First-principles data

The (0001) facet of hexagonal CW was studied in DFT (r2SCAN), where its electron work function equals 5.97 eV. Experiment gives CW (P-6m2) a work function of 3.6 eV (Richardson constant 2.7 A/cm2K2). threefold-coordinated oxygen vacancy adjacent to Sc in HfO2 at Δμ(O) = −3.8 eV was studied in r2SCAN (Freysoldt) (remark: Fermi level 2 eV below the conduction edge), where its ΔE_form equals 1.72 eV.